{"compound": "monoclinic FeCO3", "space_group": "C2/c, No. 15", "system": "at 300 kelvin", "method": "r²SCAN+U", "cubic anharmonic force as a percentage of the harmonic force at classical thermal displacements": 13, "Γ_4ph as a percentage of Γ_total for heat-carrying phonons": 8, "coherences' conductivity κC as a percentage of total lattice thermal conductivity": 5}
{"compound": "rhombohedral Ca3RhO6", "space_group": "R-3, No. 148", "system": "at 300 kelvin", "method": "DFT-r2SCAN", "cubic anharmonic force as a percentage of the harmonic force at classical thermal displacements": 16, "Γ_4ph as a percentage of Γ_total for heat-carrying phonons": 3, "coherences' conductivity κC as a percentage of total lattice thermal conductivity": 6}
{"compound": "orthorhombic AgPd2(PO4)2", "space_group": "Fddd, No. 70", "system": "at 600 kelvin", "method": "DFT-r2SCAN", "cubic anharmonic force as a percentage of the harmonic force at classical thermal displacements": 20, "Γ_4ph as a percentage of Γ_total for heat-carrying phonons": 22, "coherences' conductivity κC as a percentage of total lattice thermal conductivity": 21}
{"compound": "monoclinic Ti(AsO4)F", "space_group": "C2/c, No. 15", "system": "at 600 kelvin", "method": "DFT-r2SCAN", "cubic anharmonic force as a percentage of the harmonic force at classical thermal displacements": 22, "Γ_4ph as a percentage of Γ_total for heat-carrying phonons": 21, "coherences' conductivity κC as a percentage of total lattice thermal conductivity": 29}